Computed values

| Formula | Symmetry | Case | Functional | a [angstrom] | b lattice parameter [angstrom] | Cell length c [angstrom] | Mass density [g/cm³] | Mean nearest-neighbor separation [angstrom] | Distance from aluminum to the closest atom in its first coordination shell [angstrom] |
|---|---|---|---|---|---|---|---|---|---|
| AlBN$_{2}$ | Cm, #8 | ε$_{biax}$ = -1% in the (001) plane | GGA-PBE | 11.29 | 2.649 | 4.910 | 3.143 | 1.588 | 1.866 |